DFT results

* KSr₂ScSe₄ in Cmmm: G0W0@r2SCAN calculated excess of the least direct gap over the band gap by G0W0, before the exciton 0.00 eV
* AgAl3S5 in P1: G0W0@r2SCAN calculated excess of the least direct gap over the band gap by G0W0, before the exciton 0.28 eV
* Rb₂O₂ in Immm: G0W0@r2SCAN calculated excess of the least direct gap over the band gap by G0W0, before the exciton 0.05 eV
* Rb2WO4 in C2/m: G0W0@r2SCAN calculated excess of the least direct gap over the band gap by G0W0, before the exciton 0.17 eV
* SrBi₂O₆ in P3̄1m: G0W0@r2SCAN calculated excess of the least direct gap over the band gap by G0W0, before the exciton 0.21 eV
* Ra₂LuNbO₆ in Fm3̄m: G0W0@r2SCAN calculated excess of the least direct gap over the band gap by G0W0, before the exciton 0.02 eV
* CsMgPO₄ in P2₁/c: G0W0@r2SCAN calculated excess of the least direct gap over the band gap by G0W0, before the exciton 0.07 eV
* antifluorite Na2S in Fm-3m: G0W0@r2SCAN calculated excess of the least direct gap over the band gap by G0W0, before the exciton 0.00 eV
* Ca₂GeSiN₄ in I4̄: G0W0@r2SCAN calculated excess of the least direct gap over the band gap by G0W0, before the exciton 0.00 eV
* jervisite (NaScSi₂O₆): G0W0@r2SCAN calculated excess of the least direct gap over the band gap by G0W0, before the exciton 0.00 eV
* calcite-type GaBO₃: G0W0@r2SCAN calculated excess of the least direct gap over the band gap by G0W0, before the exciton 0.00 eV
* MgSiO₃ perovskite: G0W0@r2SCAN calculated excess of the least direct gap over the band gap by G0W0, before the exciton 0.09 eV